r²SCAN run on BiCuPtSe₃ [#19] finished: average volume per atom = 22.8 Å^3/atom
r²SCAN run on Y3Ag4SnS8 [R-3m] finished: average volume per atom = 21.2 Å^3/atom
r²SCAN run on Mn₅Pt₆Al [#65] finished: average volume per atom = 14.7 Å^3/atom
r²SCAN run on Fe₆AlSi [#123] finished: average volume per atom = 11.7 Å^3/atom
r²SCAN run on La₃Rh₂Ge₃ [#63] finished: average volume per atom = 23.0 Å^3/atom
r²SCAN+rVV10 run on La₃CuN [#127] finished: average volume per atom = 24.6 Å^3/atom
r²SCAN run on TiPd₃Zn [#12] finished: average volume per atom = 14.7 Å^3/atom
r²SCAN+rVV10 run on CrTa2Te6 [C2/m] finished: average volume per atom = 27.2 Å^3/atom